Task: estimate the r2SCAN+rVV10 result for a two-dimensional crystal of orthorhombic SnO [Pmn2_1, #31] (1 layer).
Answer: cleavage energy 0.36 J/m²

Task: estimate the PBE+D3(BJ) result for a sheet of SnSSe [Cm] (1 layer).
Answer: cleavage energy 0.34 J/m²

Q: What does PBE+D3(BJ) give for a two-dimensional crystal of monoclinic Mo4ReS10 [Cm, #8] (2 layers)?
A: The cleavage energy is 0.59 J/m².

Task: estimate the PET-MAD-S 1.6+D3(BJ) (machine-learned potential) result for a two-dimensional crystal of monoclinic ordered InTe0.5Se0.5 [Cm, #8] (1 layer).
Answer: cleavage energy 0.29 J/m²

Q: What does PET-OMat-S+D3(BJ) (machine-learned potential) give for a two-dimensional crystal of monoclinic ordered Hf0.75Zr0.25Se2 [C2/m, #12] (1 layer)?
A: The cleavage energy is 0.43 J/m².

Q: What does r2SCAN+rVV10 give for a two-dimensional crystal of monoclinic SnPtSe4 [P2/m, #10] (2 layers)?
A: The cleavage energy is 0.33 J/m².

Task: estimate the DFT (LDA) result for a sheet of SnCuO2 [P4mm] (1 layer).
Answer: cleavage energy 0.39 J/m²

Task: estimate the PBE+D3(BJ) result for a two-dimensional crystal of monoclinic HfZrN2Cl2 [C2/m, #12] (1 layer).
Answer: cleavage energy 0.28 J/m²

Task: estimate the PBE+D3(BJ) result for a two-dimensional crystal of monoclinic H4MgCdO4 [C2/m, #12] (1 layer).
Answer: cleavage energy 0.56 J/m²

Q: What does rev-vdW-DF2 give for a two-dimensional crystal of tetragonal WCrO6 [P4/n, #85] (2 layers) (remark: doubtful)?
A: The cleavage energy is 0.45 J/m².

Task: estimate the PBE+D3(BJ) result for a sheet of TaSe2 [P63/mmc] (3 layers).
Answer: cleavage energy 0.58 J/m²

Task: estimate the PBE+D3(BJ) result for a two-dimensional crystal of monoclinic ordered In0.5Ga0.5Se [Cm, #8] (2 layers).
Answer: cleavage energy 0.31 J/m²